[HSE06 on r²SCAN geometries] cubic indium monophosphide [F-43m], Fe on In's site at the In core of the 30° Shockley partial, Burgers vector 1/6⟨112⟩, line along ⟨110⟩, glide plane (111), core structure: glide set, with its core atoms paired along the line, one defect per 16.7 Å of line (remark: not checked against measurements; includes the potential of a charged line, which depends on the cell): charge transition level ε(+1/-1) at the dislocation core, relative to the bulk VBM = 1.27 eV
[HSE06 on r²SCAN geometries] hexagonal gallium mononitride [P63mc], interstitial N at the threading mixed (a+c) dislocation, slip vector 1/3⟨11-23⟩, slip plane (1-100), line sense [0001], minimum-energy core found, single defect in a cell 10.4 Å long along the line (remark: not checked against measurements; the charge correction is unsure): charge transition level ε(+3/0) at the dislocation core, relative to the bulk VBM = 1.61 eV, charge transition level ε(0/-1) at the dislocation core, relative to the bulk VBM = 1.97 eV